Calculated properties

According to PET-OMAD-S (machine-learned potential), MgSc2N [P63/mmc] has a mean atomic volume of 17.3 Å^3/atom.

According to r²SCAN+D3(BJ), TaWMo4P6 [P1] has a D(E) averaged from about 0.4 eV below to about 0.4 eV above EF of 0.418 states/eV per atom.

At the DFT-HSE06 level, Zn3InAlSe6 [R3] shows a calculated largest gap near EF of 2.315 eV and a calculated HOMO-LUMO energy gap ΔEHL of 2.315 eV.

At the SevenNet-0 (machine-learned potential) level, DyBiV2O8 [I-4m2] shows a Voigt–Reuss–Hill shear modulus of 36.46 GPa, an E_VRH of 99.49 GPa, a maximum zone-centre phonon frequency ω_max of the modelled cell of 844.4 cm-1, an energy of mixing ΔE_mix (reference states: DyVO4 and BiVO4, both in space group I41/amd) of 5.712 meV/atom, a Poisson's ratio (Hill) of 0.364 and a longitudinal acoustic velocity (polycrystalline average) of 5.425 km/s.

At the DFT-HSE06 level, the (010) surface of Ca5MgS6 [C2/m] (11.8 Å film) shows a calculated band gap of 3.37 eV.

According to PBEsol+DMFT, FeRhPdZn [F-43m] has a calculated band gap of 0.00 eV.

According to DFT-PBEsol, Ba(Sr) (site 2 of 2) in Sr3ScFe2O9 [P-3m1] (1 in 9) has a D(E) averaged from about 0.4 eV below to about 0.4 eV above EF of 0.257 states/eV per atom, a spin polarization around the Fermi energy of -63.69 %, a M_tot per cell of 15.03 μB and a max. atomic spin moment ms of 1.908 μB.

At the HSEsol level, the (001) surface of HfTa5Mo6 [Immm] (6.8 Å film) shows a D(E) averaged from about 0.2 eV below to about 0.2 eV above EF of 0.764 states/eV per atom.

At the PET-OMat-S (machine-learned potential) level, Li(Ag) (next to 10 Ag and 2 Pt) in PtAg8 [I4/mmm] (1 in 24) shows a substitution energy of -0.75 eV.

At the MS-B86bl level, Lu substituting for Nb in B-Nb2O5 [C2/c] (1 in 8) (remark: doubtful: it includes the strain energy of another functional's geometry) shows a substitution energy of 2.78 eV.

According to DFT-HSE06, a (11-20)-oriented surface of Cd2Zn3STe4 [R3m] (8.6 Å film) has a calculated direct gap Eg,dir of 2.431 eV.

At the PET-MAD-S 1.6 (machine-learned potential) level, MoIr5RhGa [Pmmm] shows a Voigt–Reuss–Hill shear modulus of 147.9 GPa, an E_VRH of 374.9 GPa, a maximum zone-centre phonon frequency ω_max of the modelled cell of 212.7 cm-1, an energy of mixing ΔE_mix (reference states: MoRh6Ga and MoIr6Ga, both in space group P4/mmm) of -12.54 meV/atom, a Poisson's ratio (Hill) of 0.267 and a longitudinal acoustic velocity (polycrystalline average) of 5.098 km/s.

At the DFT-PBEsol level, SnGe6Si [I-4] shows an E_form of 0.03 eV/atom.

At the HISS level, WSTe [R3m] shows a conduction-band effective mass of 0.57 mₑ.

According to DFT-r2SCAN, Pd8InAl2 [C2/m] has a min. internuclear distance of 2.499 Å.

At the DFT-HSE06 level, a (010)-oriented surface of CsVCl6 [C2/m] (10.3 Å film) shows a calculated direct gap Eg,dir of 1.923 eV.

At the DFT-r2SCAN level, Sr2MgBiP [Cmc21] shows an average distance d_avg from P to the 2 nearest atoms of 2.622 Å.

At the DFT-r2SCAN level, neutral v(In) (site 1 of 3) in Pd6CuIn5 [C2/m] (24-atom cell, from the pure elements) (remark: doubtful) shows a formation enthalpy of 1.73 eV.

At the DFT-HSE06 level, a (0001)-oriented surface of neptunium trichloride [P63/m] (6.3 Å film) shows a max. atomic spin moment ms of 3.965 μB.

At the DFT-r2SCAN level, a neutral Fe-on-Mn antisite in HfZrMnFe [F-43m] (32-atom cell) shows a D(E) averaged from about 0.4 eV below to about 0.4 eV above EF of 0.755 states/eV per atom, a spin polarization around the Fermi energy of -23.35 %, a M_tot per cell of 3.684 μB and a max. atomic spin moment ms of 2.732 μB.

At the PET-OMat-S (machine-learned potential) level, Na2Tl3Br5 [C2/m] shows an E_form of -1.26 eV/atom.

According to DFT-r2SCAN, the (010) surface of MgTe2 [Pnnm] (10.6 Å film) has a CBM depth below vacuum of 4.01 eV.

According to TASK, Sn2PtS2Se4 [Cm] has a calculated band gap of 1.27 eV.

At the DFT-r2SCAN level, a (100)-oriented surface of Sn2HgS3 [I4/mmm] (3.9 Å film) shows an E_vac − E_VBM of 5.68 eV.

According to DFT-HSE06, the (001) surface of Ba2MoO4 [I4/mmm] (6.7 Å film) has a calculated band gap of 0.00 eV.

At the GFN1-xTB (tight binding) level, Pb8S2Te5Se [P2/m] shows a Voigt–Reuss–Hill shear modulus of 49.60 GPa, an E_VRH of 127.8 GPa, a maximum zone-centre phonon frequency ω_max of the modelled cell of 256.8 cm-1, an energy of mixing ΔE_mix (reference states: Pb4SSe3 and Pb4STe3, both in space group R-3m) of -0.432 meV/atom, a Poisson's ratio (Hill) of 0.288 and a longitudinal acoustic velocity (polycrystalline average) of 4.266 km/s.

According to DFT-r2SCAN, neutral In(i) in Zr6RuIn [R-3] (32-atom cell, from the pure elements) has a formation enthalpy of 1.25 eV.

At the DFT-PBEsol level, Hf2Zr2TaNb3Sn4 [C2] shows a mean atomic volume of 20.5 Å^3/atom.

At the B1WC level, Ni(V) in indium vanadate-V (1 in 4) shows a calculated largest gap near EF of 1.290 eV, a calculated HOMO-LUMO energy gap ΔEHL of 0.000 eV, a M_tot per cell of 1 μB and a max. atomic spin moment ms of 0.354 μB.

According to MS-B86bl, the (0001) surface of Mg2RuSn [P63/mmc] (8.6 Å film) (remark: doubtful: it includes the strain energy of another functional's geometry) has a specific surface energy of 0.91 J/m2.

According to DFT-r2SCAN, Ni2AgCu3 [P4/mmm] (remark: doubtful) has a unit cell dimension c of 10.02 Å.

According to DFT-r2SCAN, neutral v(N) (site 4 of 4) in Ti4Nb3N7 [C2/m] (42-atom cell) has a D(E) averaged from about 0.4 eV below to about 0.4 eV above EF of 0.377 states/eV per atom.